LDA predicts that triclinic Zn2Cd4Se2TeS3 (P1) (remark: doubtful: it includes the strain energy of another functional's geometry) has an E_mix (ref. Cd2ZnSeTe2 and Cd2ZnSeS2, both Cmc21) of 10.53 meV per atom.